Ag<sub>6</sub>Ge<sub>2</sub>O<sub>7</sub> in P2<sub>1</sub>, no. 4 / HISS / calculated minimum direct band gap 2.140 eV
Na2LaYS4 in P2/m / TPSSh / calculated minimum direct band gap 3.146 eV